| Compound | Space group | System | Functional | r2SCAN direction-averaged lattice thermal conductivity κL at 600 K [W/m-K] | Smallest principal value of the lattice thermal conductivity tensor at 600 K from the Boltzmann transport equation with r²SCAN [W/m-K] | Anisotropy factor κ_lat(max)/κ_lat(min) at T = 600 K from the BTE with the r2SCAN meta-GGA | ⟨Γ/ω⟩ (phonon BTE, r2SCAN, 600 K) [%] | Coherence fraction κC/(κP + κC) at 600 K from r2SCAN BTE calculations [%] |
|---|---|---|---|---|---|---|---|---|
| BaNdMgTaO6 | No. 4 | temperature: 600 | Boltzmann equation in r2SCAN | 2.07 | 1.98 | 1.09 | 6.53 | 31.80 |